First-principles data

Crystal  Space group  Method  Nearest neighbours (La–P) [Å]  Nearest neighbours (La–As) [Å]
La6AsP5  C2/m  r2SCAN+rVV10  3.01  3.06